Simulation summary

Q: What does r²SCAN+rVV10 give for one Cu atom on free-standing monolayer 1T-HfSe2 with one Se vacancy in the upper face (where it lands from below) (remark: the spin state depends on the k-mesh)?
A: The Hirshfeld atomic spin moment, Cu is 0.00 μB and the total spin moment M_tot is 1 μB.

Task: estimate the r²SCAN+rVV10 result for one Cu atom on free-standing pristine monolayer 1T-SnS2 (at the transition state for passing through) (remark: the spin state depends on the k-mesh).
Answer: Hirshfeld atomic spin moment, Cu 0.02 μB and total spin moment M_tot 1 μB